r2SCAN gives CuIn2WO4 (space group P1) a density of 8.34 g/cm³, an energy above competing phases of 101 meV/atom, a cohesive energy of 4.98 eV/atom and a states at Fermi level of 0.24 per eV per atom. the relaxation of a second structure type (r2SCAN) gives palladium hydride (PdH) (space group Fm-3m) a computed change of the functional's gap to the zinc-blende form of 0.00 eV and a change of volume to the zinc-blende form of 7.9 %. HSE06 gives Fe2GeO5 (space group Pmc21) a volume of 15.7 Å³/atom. r2SCAN+rVV10 predicts that InBS3 (space group P-1) has an energy of formation of -0.61 eV/atom. HSE06 predicts that BaMnRuH6 (space group P6_3mc) has a mean altermagnetic splitting in HSE06 of 0.004 eV. r2SCAN+rVV10 gives V3NiSb5 (space group C2/m) a density of 7.58 g/cm³, an energy above competing phases of 73 meV/atom, a cohesive energy of 3.93 eV/atom and a states at Fermi level of 0.43 per eV per atom. r2SCAN+rVV10 predicts that AuSbO (space group P2_1/m) (nonmagnetic calculation) has a density of 10.08 g/cm³, a cohesive energy of 3.92 eV/atom and a states at Fermi level of 0.13 per eV per atom. B3LYP gives Rb5GeO3(NH)(NH2) (space group P-1) a net moment of 0.00 μB/atom. r2SCAN gives Co5Pd3 (space group P4/mmm) a net moment of 1.34 μB/atom. r2SCAN gives Ti2GeSi3 (space group C222_1) a volume of 14.4 Å³/atom. r2SCAN+rVV10 predicts that Cs6O(NO3)(N3)3 (space group R-3c) has a net moment of 0.00 μB/atom. r2SCAN predicts that Ni2Pd4Ag (space group I4/mmm) (remark: the magnetic order is undecided) has a largest atomic moment of 1.07 μB, a magnetisation of 0.00 T, a size of the spin polarisation at Fermi level of 0.00 % and a lead of parallel spins over the best other order of 0.0 meV per magnetic atom.